First-principles data

r²SCAN+rVV10 run on Th3P4-type La3Te4, (211) surface plane, top layer Te, then Te and La and, on the other side, top layer Te, then La finished: mean surface energy = 0.66 J/m², mean tensile surface stress averaged over directions = 0.7 N/m
r²SCAN run on Al3NiY10 (space group P63/mmc), (0001) surface plane, top layer Y, then 3 Y finished: work function = 2.96 eV
r²SCAN+rVV10 run on ordered Mg0.75Zn0.25Se (space group P-43m), Mg–Zn exchange defect, charge: 0 finished: energy to exchange two nearby atoms = -0.05 eV
r²SCAN+U run on NiMg2O3 (space group C2/m), (10-1) surface plane, top layer NiMg2O3, then NiMg2O3, from the bulk band edges finished: electron affinity = 1.02 eV
r²SCAN+rVV10 with HSE06 band edges run on C6H5Cu2N5 (space group P21/c), oxygen dopant on a nitrogen site, 4e site (0.29, 0.06, 0.78), in equilibrium with the decomposition products of the host (remark: further charges may be stable) finished: formation energy with Fermi level in mid gap = 1.43 eV
r²SCAN with HSE06 band edges run on enstatite (MgSiO3), magnesium-on-silicon antisite, growth environment most conducive to this defect, lattice site 8c (0.2, 0.03, 0.84) finished: formation energy with Fermi level at valence band top (charge +1) = 3.04 eV, formation energy with Fermi level at valence band top (charge -1) = 5.86 eV, formation energy with Fermi level at valence band top (charge -2) = 8.86 eV
r²SCAN+rVV10 run on alpha-Bi2Mg3, (0001) surface plane, top layer Mg, then Bi finished: surface energy = 0.67 J/m²
HSE06 run on monoclinic HfO2, diffusion of interstitial gold, charge state +3 finished: migration barrier (in all three dimensions) = 3.87 eV
r²SCAN+U run on Fe2B2O5 (space group P-1) finished: energy above hull = 8 meV/atom, density = 3.88 g/cm³
r²SCAN with HSE06 band edges run on HP2-SiS2, phosphorus dopant on a silicon site, at (0.2, 0.13, 0.66) on a 4e lattice site finished: emission width at 300 K (hole capture at charge 0) = 0.59 eV
HSE06 run on 4H-SiC, complex of a germanium dopant on a silicon site and a titanium dopant on a silicon site finished: binding energy (positive if they attract) (Ge_Si(0) + Ti_Si(0) → Ge_Si–Ti_Si(0)) = -0.02 eV, binding energy (positive if they attract) (Ge_Si(0) + Ti_Si(-1) → Ge_Si–Ti_Si(-1)) = -0.04 eV
r²SCAN with HSE06 band edges run on ordered Ga1.75Al0.25O3 (space group P-1), oxygen interstitial (remark: further charges may be stable) finished: zero phonon line (hole capture at charge -2) = 3.10 eV, relaxation energy (hole capture at charge -2) = 1.44 eV, mean phonon energy (hole capture at charge -2) = 46 meV, lower bound on the Huang Rhys factor (hole capture at charge -2) = 31.5, classical barrier to nonradiative capture (hole capture at charge -2) = 0.48 eV, emission peak if radiative (hole capture at charge -2) = 1.66 eV
HSE06 run on LaCeO2I2 (space group P4mm) finished: calculated layer band gap = 3.61 eV
HSE06 run on Zr2MgO5 (space group Cmcm), (100) surface plane, top layer Zr2MgO5, then Zr2MgO5, from the bulk band edges finished: ionization energy = 7.25 eV
HSE06 run on Al2Ca3P4 (space group C2/c), oxygen dopant on a phosphorus site, on the 8f position with (x, y, z) = (0.16, 0.09, 0.94) finished: transition level above valence band (+1/-1) = 1.74 eV, transition level below conduction band (+1/-1) = 0.19 eV
r²SCAN+rVV10 with HSE06 band edges run on orpiment (As2S3), arsenic interstitial (remark: further charges may be stable; From another starting structure this defect rearranged the whole cell, so a lower form exists, its energies are upper limits, and its levels may be wrong) finished: zero phonon line (electron capture at charge +2) = 1.90 eV, relaxation energy (electron capture at charge +2) = 0.55 eV, emission peak if radiative (electron capture at charge +2) = 1.35 eV, emission width at 300 K (electron capture at charge +2) = 0.40 eV
r²SCAN with HSE06 band edges run on Mg2InPN4 (space group Pmn21), Fe on Mg's site, in equilibrium with the phases into which the crystal would decompose finished: formation energy with Fermi level in mid gap = -0.10 eV
r²SCAN+rVV10 run on InBr2F (space group Immm) finished: layer spacing in the crystal = 6.33 Å, shortest contact between layers = 3.86 Å
r²SCAN run on zinc-blende AlAs, diffusion of interstitial carbon, charge state 0, unpaired electrons: 2 (remark: The search reached its limit of time before it had tried every likely hop, so a lower path is likelier than usual; If the spin changes on the way, to 0 unpaired electrons, the barrier in r2SCAN could be as low as 0.93 eV; If the spin changes on the way, to 0 unpaired electrons, the barrier in HSE06 could be as low as 0.80 eV) finished: migration barrier (in all three dimensions) = 1.47 eV
r²SCAN+U run on V4Sc2O9 (space group P2/c), (010) surface plane, top layer 3 O, then 4 O, from the bulk band edges finished: ionization energy = 5.25 eV
r²SCAN with HSE06 band edges run on ordered Mg0.75Zn0.25O (space group Cm), cobalt dopant on a magnesium site, 2a site, fractional coordinates 0.25, 0, 0.92, growth limit where the defect forms most readily finished: formation energy with Fermi level at valence band top (charge +2) = -2.25 eV, formation energy with Fermi level at valence band top (charge +1) = -1.86 eV, formation energy with Fermi level at valence band top (charge 0) = 0.10 eV
r²SCAN run on Ba2LaBiO6 (space group C2/m), (11-1) surface, ending in O over 2 Ba and, on the other side, ending in O over LaBiO2 finished: mean surface energy = 0.88 J/m², filled surface states above valence top = 0.36 eV, empty surface states below conduction bottom = 0.94 eV, mean tensile surface stress averaged over directions = 0.7 N/m
r²SCAN run on Sc0.25Mg0.75Ni2Sn (space group Fm-3m), disordered solid solution finished: mixing energy = 4.8 meV/atom, interaction parameter = 0.102 eV per shared site, density = 7.62 g/cm³, volume above Vegard's law = 0.2 %
HSE06 run on Ru3Zr2Sb2 (space group R3m), (10-11) surface plane, top layer Sb, then Ru, Zr, Ru, Sb and Ru, from the bulk band edges finished: ionization energy = 4.33 eV
r²SCAN with HSE06 band edges run on wolframite-type ScTaO4 (space group P2/c), Sc on Ta's site, in the growth that favours it most (remark: further charges may be stable) finished: formation energy with Fermi level at valence band top (charge +3) = 1.29 eV, formation energy with Fermi level at valence band top (charge +2) = 1.84 eV, formation energy with Fermi level at valence band top (charge 0) = 3.86 eV, formation energy with Fermi level at valence band top (charge -1) = 4.62 eV, formation energy with Fermi level at valence band top (charge -2) = 6.14 eV
r²SCAN with HSE06 band edges run on lithium niobite (NbLiO2), oxygen vacancy, at the allowed chemical potentials that minimize its formation energy finished: formation energy with Fermi level in mid gap = 0.95 eV
r²SCAN+rVV10 run on ordered SnTe0.2Se0.8 (space group I4), (100) surface plane, top layer Se, then Sn, from the bulk band edges finished: electron affinity = 3.96 eV
r²SCAN+rVV10 run on Ba2GeSb4S10 (space group P42/mbc), (001) surface, ending in 2 S over Sb4S2, from the bulk band edges finished: electron affinity = 4.39 eV
r²SCAN run on Ru2CaGe2 (space group I4/mmm), (103) surface plane, top layer Ru, then Ge finished: tensile surface stress averaged over directions = 1.2 N/m
r²SCAN+rVV10 with HSE06 band edges run on Ba4Bi2O (space group I4mm) finished: p type limit above valence band = -0.46 eV, n type limit below conduction band = -0.69 eV
r²SCAN with HSE06 band edges run on FeAsS (space group P21/c), iron vacancy (remark: further charges may be stable) finished: unpaired electrons (charge +1) = 1, unpaired electrons (charge -1) = 1
r²SCAN run on monoclinic ZrO2 (space group P21/c), complex of a fluorine dopant on an oxygen site and a nitrogen dopant on an oxygen site (remark: F_O–N_O(+6) may not be converged) finished: binding energy (positive if they attract) (F_O(+1) + N_O(+5) → F_O–N_O(+6)) = -0.54 eV